Simulation summary

Calculations on Al replacing Nb (AlNb) in trigonal Nb2N in P-31m (rich limits set by the pure elements or spontaneous vacancies, ignoring other compounds) with r2SCAN (remark: not checked against measurements) yield a solution energy (Nb-rich, Al from bulk Al) of 1.31 eV and a solution energy (N-rich, Al from bulk Al) of -0.27 eV. Calculations on monolayer MoS2, after replacing 11.5 S per nm² by F (1.40 nm² cell) with r2SCAN+rVV10 yield a mean Bader charge before the modification (surface Mo bonded to 3 F of the added atoms) of 1.33 e, a mean Bader charge after the modification (surface Mo bonded to 3 F of the added atoms) of 1.38 e, a mean length of the intact back bonds to S before the modification (surface Mo bonded to 3 F of the added atoms) of 2.403 Å and a mean length of the intact back bonds to S after the modification (surface Mo bonded to 3 F of the added atoms) of 2.397 Å. Calculations on one triplet O2 molecule in amorphous SiO2 (at one cell's bottleneck, in a ring of 7 Si and 7 O atoms, centred 2.25 Å from the nearest atom of the undisturbed glass, closest contact O to O 2.52 Å) with rev-vdW-DF2 on r2SCAN+rVV10 geometries (remark: not checked against measurements; a learned potential made the glass; the search can miss sites where the gas takes an electron or reacts) yield a barrier to permeation (highest point of the easiest path through the glass, relative to the free gas) of 0.59 eV and a barrier to diffusion (highest point of the easiest path through the glass, relative to the lowest site) of 0.81 eV. Calculations on loss of one Cl atom from adsorbed MoOCl4 to the surface, forming MoOCl3* and Cl*, on Si-terminated MoSi2(112) in the tetragonal phase with optB88-vdW//rev-vdW-DF2 (remark: this method puts whole depositions too far uphill; the surface itself rearranges) yield a reaction energy (each species adsorbed separately) of -1.27 eV.